DFT results

Q: What does PBEsol give for GaInIr₂ in P4/mmm, no. 123?
A: The E_f is -0.24 eV atom⁻¹.

Q: What does r2SCAN give for LiAu₄ in I4/mmm, no. 139?
A: The E_f is -0.21 eV atom⁻¹.

Task: estimate the PBEsol result for NbPt2 in Fd-3m.
Answer: E_f -0.30 eV atom⁻¹

Q: What does PBEsol give for In₃Y₂La in P4/mmm, no. 123?
A: The E_f is -0.55 eV atom⁻¹.

Q: What does LDA give for Al₂Pt₂LaMg in P3̄m1, no. 164?
A: The E_f is -0.95 eV atom⁻¹.

Q: What does PBEsol give for Pd₈Nb₃Ti in Immm, no. 71?
A: The E_f is -0.47 eV atom⁻¹.

Task: estimate the r²SCAN+rVV10 result for BiRh₂Fe₂Ba₂As₃ in C2, no. 5.
Answer: E_f -0.53 eV atom⁻¹

Task: estimate the r2SCAN result for SnTi₅ in Cmmm, no. 65.
Answer: E_f -0.21 eV atom⁻¹

Task: estimate the r2SCAN result for NaAg₂AsSe₄ in I4̄, no. 82.
Answer: E_f -0.31 eV atom⁻¹

Task: estimate the vdW-DF-C09 result for Mg2ZnCdSe4 in I-4.
Answer: E_f -0.93 eV atom⁻¹

Task: estimate the r2SCAN result for Sc₂S₂Te in P3̄m1, no. 164.
Answer: E_f -1.85 eV atom⁻¹

Q: What does optB88-vdW give for CuAg₂Mo₂ in I4mm, no. 107?
A: The E_f is 0.38 eV atom⁻¹.